Ca₃NiZn₃ (#12) | DFT (r2SCAN) | nearest neighbours (Ni–Zn) 2.43 Å | nearest neighbours (Zn–Zn) 2.58 Å | nearest neighbours (Ca–Zn) 2.99 Å | nearest neighbours (Ca–Ni) 3.04 Å
YRuGa (#62) | DFT (r2SCAN) | nearest neighbours (Ru–Ga) 2.55 Å | nearest neighbours (Y–Ru) 2.91 Å
NaLuO₂ (#166) | DFT (r2SCAN) | nearest neighbours (Lu–O) 2.24 Å | nearest neighbours (Na–O) 2.48 Å
Cs5AgF (C2/c) | DFT (r2SCAN) | nearest neighbours (Cs–F) 2.81 Å | nearest neighbours (Cs–Ag) 3.74 Å
LiTlNpSe₃ (#63) | r2SCAN+rVV10 | nearest neighbours (Li–Se) 2.50 Å | nearest neighbours (Np–Se) 2.83 Å | nearest neighbours (Tl–Se) 3.24 Å
LaAl₂Ge₂ (#164) | DFT (r2SCAN) | nearest neighbours (Al–Ge) 2.56 Å | nearest neighbours (La–Ge) 3.14 Å
Sr2Ca2Pd3 (C2/m) | DFT (r2SCAN) | nearest neighbours (Pd–Pd) 2.87 Å | nearest neighbours (Ca–Pd) 2.89 Å | nearest neighbours (Sr–Pd) 2.94 Å
Tl₇SbH₁₂ (#6) | DFT (r2SCAN) | nearest neighbours (H–H) 0.74 Å | nearest neighbours (Tl–Tl) 3.17 Å | nearest neighbours (Tl–Sb) 3.25 Å